Simulation summary

Within HISS, a 2D slab of trigonal Hf1 Pt1 S6 Sn1 (P312) (1 layer) is found to have a calculated minimum direct band gap of 3.187 eV.
The (110) surface of TaW2Mo (F-43m) (11.2 Å film) was studied in HISS+SOC, where its density of states within about 0.2 eV of the Fermi energy equals 0.443 states/eV per atom.